{"formula": "Mg3Cd3Se2Te4", "sg": "P3m1, trigonal", "xc": "PET-MAD-S 1.6 (machine-learned potential)", "formation enthalpy [eV atom⁻¹]": -0.92}
{"formula": "SrTe", "sg": "P63/mmc, hexagonal", "xc": "optB88-vdW", "lowest optical phonon frequency at Γ (imaginary shown as negative) [cm⁻¹]": 79.43}
{"formula": "SrAg2SnSi", "sg": "I4mm, tetragonal", "xc": "DFT-PBEsol", "D_calc [g cm⁻³]": 6.777, "mean nearest-neighbour (NN) spacing [angstrom]": 2.736, "a-axis length [angstrom]": 4.493, "c [angstrom]": 10.93, "mean Ag-site bond distance (CN = 8) [angstrom]": 2.923}
{"formula": "Ba2SrRe2O8", "sg": "R-3m, rhombohedral", "xc": "DFT-PBEsol", "remark": "not the ground state; doubtful: the gap is so narrow that the bands may be inverted", "reciprocal of the direction-averaged inverse hole effective mass [mₑ]": 1.823}
{"formula": "Rh3CuAl2", "sg": "P4/mmm, tetragonal", "xc": "DFT-r2SCAN", "formation enthalpy [eV atom⁻¹]": -0.79}
{"formula": "Li3SbSe2Te2", "sg": "Cmm2", "xc": "DFT-HSE06", "computed E_g^dir [eV]": 1.972}
{"formula": "BaSbO3", "sg": "C2/m, monoclinic", "xc": "DFT-r2SCAN", "remark": "doubtful", "effective mass of electrons [mₑ]": 0.28}
{"formula": "FeCo3B2", "sg": "Fmm2, orthorhombic", "xc": "DFT-r2SCAN", "D_calc [g cm⁻³]": 8.054, "mean nearest-neighbour (NN) spacing [angstrom]": 2.115, "a-axis length [angstrom]": 4.140, "cell parameter along the b axis [angstrom]": 7.199, "c [angstrom]": 7.036, "mean interatomic distance between iron and its 15 nearest neighbouring atoms [angstrom]": 2.468}
{"formula": "InAl2SbAs2", "sg": "P3m1, trigonal", "xc": "DFT (LDA)", "reciprocal of the direction-averaged inverse hole effective mass [mₑ]": 0.125, "VRH shear modulus G [GPa]": 32.65, "VRH Young's modulus [GPa]": 83.60, "stiffness matrix element C11 [GPa]": 112.6, "stiffness matrix element C12 [GPa]": 41.14}
{"formula": "La2FeAlO6", "sg": "I4/m, tetragonal", "case": "+1.5% biaxial strain in the (001) plane", "xc": "HISS", "remark": "not the ground state", "computed energy gap [eV]": 4.52}
{"formula": "NiAs-type BaO", "sg": "P63/mmc, hexagonal", "case": "-3% biaxial strain in the (11-20) plane, other dimensions held", "xc": "DFT-HSE06", "computed energy gap [eV]": 3.77, "measured": "unstrained BaO (Fm-3m): band gap = 3.8 eV"}
{"formula": "VFe4AlGe2", "sg": "R-3m", "case": "on the lattice of VFe4AlSi2", "xc": "DFT-r2SCAN", "mean nearest-neighbour (NN) spacing [angstrom]": 2.389, "mean Ge-site bond distance (CN = 8) [angstrom]": 2.402}